First-principles data

Formula	Space group	Method	Result	experiment
ClNaO3	P2_13	B3LYP	isotropic modulus of rigidity 14.1 GPa; E (polycrystalline average) 35.7 GPa; isotropic Poisson ratio ν 0.265; c11 47.4 GPa; c12 14.3 GPa; c13 14.3 GPa	shear modulus 13.8 GPa (cubic, 298 K, Hill average of single-crystal constants, ultrasonic pulse), Poisson's ratio 0.277 (cubic, 298 K, Hill average of single-crystal constants, resonance), C11 49.9 GPa (single crystal, 293 K, ultrasonic), C12 14.7 GPa (cubic)
orthorhombic Ru2Si3	-	optB86b-vdW	heat of formation -0.6 eV per atom	-
tetragonal MoO4Sr	-	vdW-DF-cx	a-axis length 5.395 Å; unit-cell parameter c 11.951 Å	a = 5.394, c = 12.02 Å (tetragonal)
intermetallic YFe3	R-3m	PBEsol	a-axis length 4.981 Å; unit-cell parameter c 23.815 Å	a = 5.133, c = 24.6 Å (PuNi3 type)